Calculated properties

When the surface step CpRh(cod)* + O* → CpRh(cyclo[CH2CH2CHCHCH2CHCHCH])* + OH* on the Rh(100) surface (cod: 1,5-cyclooctadiene) is calculated with optB88-vdW//rev-vdW-DF2 (remark: the same calculation in rev-vdW-DF2 missed its lab check; a lower path, on which other bonds change too, may exist), the E_a relative to separately adsorbed reactants is 1.54 eV. We ran optB88-vdW//rev-vdW-DF2 on the MoI4* + Si* → MoI3* + SiI* step on Si-terminated tetragonal MoSi2(112) bearing a Si precoverage of 16.9 atoms per nm² (slab cell with a surface area of 1.24 nm²) (remark: the same calculation in rev-vdW-DF2 missed its lab check on clean surfaces' barriers; the surface itself rearranges; the layer rearranges into a lower form than its reference; the layer has a lower arrangement that the search missed; the barrier may be too high, as the path starts above the reactants' lowest state) and found that its E_a relative to separately adsorbed reactants is 1.24 eV. We ran RPBE//rev-vdW-DF2 on the reaction Ir(cod)(Cp)* + O* → Ir(cyclo[CCHCHCHCH])(cod)* + OH* on Ir(111) precovered with 7.4 O per nm² (1.61 nm² cell, cod: 1,5-cyclooctadiene) (remark: a lower path, on which other bonds change too, may exist) and found that its E_a relative to separately adsorbed reactants is 0.81 eV. We ran r2SCAN+rVV10//rev-vdW-DF2 on the reaction of adsorbed MoF6 with adsorbed Si(CH3)3 to form adsorbed MoF5 and SiF(CH3)3 on Mo(110) (remark: the same calculation in rev-vdW-DF2 missed its lab check; an adsorbed state has a lower form, perhaps behind a barrier; a lower minimum lies just before the saddle; only an estimate, as no saddle converged; further bonds break past the saddle) and found that its E_a relative to separately adsorbed reactants is 0.16 eV. When the reaction Hf(MeCp)N* + H* → HfN* + MeCpH* on Hf/N-terminated HfN(100) (MeCpH: 1-methylcyclopentadiene) is calculated with optB88-vdW//rev-vdW-DF2 (remark: the same calculation in rev-vdW-DF2 missed its lab check; close to its periodic image, so may depend on the cell's size; the path's real top is probably higher; only an estimate, as no saddle converged), the E_a relative to separately adsorbed reactants is 1.80 eV. We ran r2SCAN+rVV10//rev-vdW-DF2 on the reaction Ru(dmpd)2* + O* → Ru(CH3C(CH)CHC(CH2)CH3)(dmpd)* + OH* on Ru(0001) precovered with 7.5 O per nm² (1.59 nm² cell, dmpd: 2,4-dimethylpentadienyl) (remark: the same calculation in rev-vdW-DF2 missed its lab check on clean surfaces' barriers) and found that its E_a relative to separately adsorbed reactants is 0.91 eV. When the elementary step CHC(O)CHC(O)O* + O* → CC(O)CHC(O)O* + OH* on Pt(111) is calculated with rev-vdW-DF2 (remark: this method missed its lab check), the E_a relative to separately adsorbed reactants is 1.47 eV. When the reaction Al(N(CH3)2)2* + ZrCpCl3* → Al(N(CH3)2)2Cl* + ZrCpCl2* on Al-terminated D023-ZrAl3(110) is calculated with rev-vdW-DF2 (remark: this method missed its lab check), the E_a relative to separately adsorbed reactants is 0.34 eV. When the reaction Ni(tmeda)Cl2* + AlI2* → Ni(tmeda)Cl* + AlClI2* on Al-terminated NiAl(100) (tmeda: tetramethylethylenediamine) is calculated with RPBE//rev-vdW-DF2 (remark: an adsorbate has partly split; the barrier may be far too high, as the path may not begin at the reactant's lowest pose; only an estimate, as no saddle converged; further bonds break past the saddle), the E_a relative to separately adsorbed reactants is 0.72 eV. We ran r2SCAN+rVV10//rev-vdW-DF2 on the surface reaction TiCl4* + SiCl3* → TiCl3* + SiCl4* on an Si/Ti-terminated (131) slab of the C54 polymorph of TiSi2 (axes a < b < c) (remark: the same calculation in rev-vdW-DF2 missed its lab check; further bonds break past the saddle) and found that its E_a relative to separately adsorbed reactants is 1.52 eV.